DFT results

r2SCAN gives nitrogen substituting for oxygen in amorphous indium gallium zinc oxide (In:Ga:Zn = 1:2:1) (charge +1, as N bonded to an O, with O bonded to Zn at 1.92 Å, Ga at 2.10 Å, and N bonded to Ga at 1.88 Å, Ga at 1.90 Å, In at 2.11 Å) (remark: a learned potential made the glass) an O–N bond length of 1.502 Å, a highest harmonic LVM wavenumber of the defect in a rigid host of 882 cm-1, a net Bader charge of that oxygen atom of -0.85 e and a net Bader charge of that nitrogen atom of -0.98 e.
HSE06 on r2SCAN geometries gives a Zn atom (bonded to 4 O at 1.89 to 2.06 Å) in underdense amorphous InGaZnO4 of density 4.75 g/cm³ (pristine structure from quench run 3) (remark: such values missed their lab check; a learned potential made the glass) a ⁶⁷Zn quadrupole coupling constant (C_Q) of 27.7 MHz.
r2SCAN-D4//ωB97X-D3(BJ) gives the gas-phase ion-pair formation e⁻ + CF2=CFCH=CH2 → CH2CHCCF2⁺ + F⁻ + e⁻ (parent molecule: 1,1,2-trifluoro-1,3-butadiene) (remark: not checked against measurements) a 0 K thermochemical limit for the reaction of 10.10 eV.
transition-state theory on r2SCAN-D4//PBE0-D3(BJ) gives the gas-phase reaction InMe2(NiPr2) → InHMe2 + iPrN=CMe2 (remark: not checked against measurements) a log10[k∞(200 °C)/s⁻¹] of 1.2, a log10[k∞(300 °C)/s⁻¹] of 3.3 and a log10[k∞(400 °C)/s⁻¹] of 4.8.
ωB97M-V/SMD//B3LYP-D4 predicts that the aqueous cleavage of the Zn-O bond of Zn(OH)(H2O)2-OZn(OH)(H2O)2 (a cluster model of an oxide of In, Ga, Zn or Sn, such as IGZO or ITO) by water (model with 3 extra explicit waters, bond hydrolysis in pure water) (remark: this method missed its lab check; includes the metal's uptake of water; the metal may hold too few waters; forms with a further bridge, which can be much lower, were left out) has an electronic energy change on forming the reactant complex from the isolated reactants of -70.6 kJ mol⁻¹, a TS electronic energy relative to free reactants (Zn-O bond breaking) of -37.2 kJ mol⁻¹ and an electronic energy of the post-reactive complex measured from the reactants at infinite separation of -53.0 kJ mol⁻¹.
rev-vdW-DF2 predicts that W(NtBu)2(NMe2)2 adsorbed on bare Ru(0001) (coverage 0.63 per nm², reacted: split into WC10H24N3 (on Ru) and C2H6N (on Ru), 1 W-N bond opened) (remark: the same calculation in r2SCAN+rVV10 missed its lab check; other products may be lower) has a reactive chemisorption energy, gas-phase reference (negative = exothermic) of -3.38 eV.
DD-RSH-CAM gives a vanadium atom occupying a Si lattice site in quartz (silicon(IV) oxide) (space group P3_221, no. 154) (remark: this method missed its lab check on levels) a FWHM at 300 K of the luminescence from hole capture by a centre of charge -1 of 0.98 eV.
LAK on r2SCAN geometries predicts that an O atom (bonded to 3 In at 2.05 to 2.18 Å) in amorphous In-Ga-Zn oxide (In:Ga:Zn = 4:1:1) (defect-free, quenched sample 3) (remark: such values missed their lab check; a learned potential made the glass) has an oxygen-17 quadrupolar coupling C_Q of 3.12 MHz.
transition-state theory on optB88-vdW//r2SCAN+rVV10 (no better than guessing on published processes) predicts that the initial uptake of MoO2Cl2 after the inhibitor butyltrihydroxysilane (100 Pa; a full layer wherever it stays) on bare TiN(100) versus amorphous Al2O3 with 7.2 OH per nm² (precursor at 10 Pa) (remark: r2SCAN+rVV10 missed its lab check on sticking probabilities; first steps on ideal surfaces, not a film's selectivity; one patch of a glass that a learned potential made; the limits are for a further step that takes 1 s or no time; the slab has a lower form; this approach missed its lab check on selectivity; uptake on Al2O3 may be too high; uptake on TiN(100) is rough) has a lower limit of the base-10 logarithm of the rate of uptake on TiN(100) relative to that on Al2O3 at 250 °C of -34.0, a lower limit of the base-10 logarithm of the rate of uptake on TiN(100) relative to that on Al2O3 at 400 °C of -29.7, an upper end of the estimated range of log10 of the TiN(100)-to-Al2O3 uptake rate ratio at 250 °C of -21.6 and an upper end of the estimated range of log10 of the TiN(100)-to-Al2O3 uptake rate ratio at 400 °C of -17.2.
PBEsol gives the band of the Ge-Cl stretch of Cl bonded to Ge (one mode per cell) at the reacting site after the step HfCl4 → HfCl3* + Cl* on clean Ge(100)-p(2×2) with buckled dimers (slab model with a cell area of 1.3 nm²) (remark: the product may have lower forms) a band position (harmonic approximation) of 359 cm-1.
PBEsol predicts that antisite disorder in pentatitanium trisilicide (space group P6_3/mcm, no. 193) (long-range order parameter S = 0.76, with 1 fully ordered and 0 fully disordered) has a typical Si–Si nearest-neighbor distance of 2.71 Å, a typical distance d(Si–Ti) to the closest Ti atom of 2.54 Å and a typical Ti–Ti nearest-neighbor distance of 2.66 Å.
r2SCAN gives the complex formed by a vacant N site and a B atom occupying a Si lattice site in disilicon dinitride oxide (space group Cmc2_1, no. 36) (net charge 0 e) a N Bader charge (one atom, 3.6 Å from the defect center) of -2.31 e, an O Bader charge (one atom, 3.6 Å from the defect center) of -1.64 e, a N Bader charge (one atom, 3.8 Å from the defect center) of -2.31 e, a Si Bader charge (one atom, 4.2 Å from the defect center) of 3.13 e and a N Bader charge (one atom, 4.4 Å from the defect center) of -2.31 e.